According to r²SCAN+rVV10, initially bare AlN(10-10) with 3.2 N per nm² removed and 3 Cl put in place of each (0.93 nm^2 surface supercell) (remark: from a provisional projection) has a mean Cl-Al ICOHP (added Cl bonded to 2 Al) of -4.58 eV and a mean Cl-Al bond order ICOBI (added Cl bonded to 2 Al) of 0.51.

According to r²SCAN+rVV10, initially unpassivated aluminum (111) surface with chlorine adsorbed to an areal density of 4.8 atoms/nm² (0.83 nm^2 surface supercell) (remark: a rebuilt layer, which a real surface needn't reach; from a provisional projection) has a mean Cl-Al ICOHP (added Cl bonded to 1 Al, with at least one of those over 0.6 Å above it) of -5.89 eV and a mean Cl-Al bond order ICOBI (added Cl bonded to 1 Al, with at least one of those over 0.6 Å above it) of 0.70.